Computed values

Within DFT (r2SCAN), Y2TeS (space group R-3m) is found to have a mean atomic volume of 25.1 Å3/atom.